DFT results

[transition-state theory on optB88-vdW//r2SCAN+rVV10] non-crystalline SiO₂ with 4.1 surface OH groups per square nanometer, reaction O-H* + Ru(EtCp)2 → O-Ru(EtCp)* + EtCpH (Ru(EtCp)2 = bis(ethylcyclopentadienyl)ruthenium) at a full inhibitor layer of hexamethyldisilazane (bound by SiMe3(NHSiMe3) + H* → SiC3H9* + SiC3H11N; 2.8 per nm²), in-plane cell area 1.45 nm², pressure of the gas 10 Pa (remark: not checked against measurements; from a constrained structure, not a true saddle; one patch of a glass that a learned potential made; the slab has a lower form; with estimated vibrations): log10 k_fwd (k_fwd in s⁻¹, adsorbed reactant) at 250 °C = -40.9